Calculated properties

NaCl-type BaTe, vacancy on the Te sublattice (VTe)
functional: DD-RSH-CAM
remark: further charges may be stable
(2+/+) level relative to the valence band maximum: 1.58 eV
(2+/+) level's depth below the conduction band minimum: 1.17 eV
(+/0) level relative to the valence band maximum: 2.56 eV
(+/0) level's depth below the conduction band minimum: 0.20 eV